Computed values

Crystal, Case, Theory, Remark, Ar–Al nearest-neighbour bond length for charge +3 [angstrom], Ar–O nearest-neighbour bond length for charge 0 [angstrom], Ar–Al nearest-neighbour bond length for charge -2 [angstrom]
alpha-alumina, Ar interstitial, DFT-HSE06, this charge state isn't settled, 2.14, 2.16, 2.03